tetragonal HfSiO4 (I41/amd), neutral silicon vacancy defect (Vac(Si)), 36 atoms/cell by GGA-PBE => average outward displacement of the defect's nearest neighbors 0.079 Å, greatest distance moved by any host atom 0.107 Å
hexagonal In2Bi (P-6m2), (11-20) facet, 5.4 Å thick film by GGA-PBE => work function Φ 3.87 eV
monoclinic InGa2Al3As6 (Cm) by GGA-PBEsol => average volume per atom 23.6 Å^3/atom
tetragonal Al2MnCu (P4/mmm) by GGA-PBEsol => a 2.798 Å, unit cell dimension c 6.510 Å, mass density 5.620 g/cm^3, average distance from each atom to its closest neighbor 2.557 Å, shortest interatomic distance 2.552 Å
monoclinic InGaSb2 (Cm) by GGA-PBEsol => heat of formation 0.00 eV atom⁻¹
α-Sr2CrO4 (I4/mmm), iron replacing chromium (Fe(Cr)), 1 out of 5 by r²SCAN => electronic DOS in a window of about ±0.4 eV centered on the Fermi energy 0.327 states/eV per atom, spin polarization around the Fermi energy 97.04 %, net spin magnetisation per cell 12 μ_B, largest single-site spin moment (m_max) 3.122 μ_B
α-Tb, (0001) facet, 5.6 Å thick film by GGA-PBEsol => surface energy per unit area 0.98 J/m²
A15 Ta3Sb, tin replacing antimony (Sn(Sb)), 1 out of 8 by GGA-PBE => electronic DOS in a window of about ±0.4 eV centered on the Fermi energy 0.513 states/eV per atom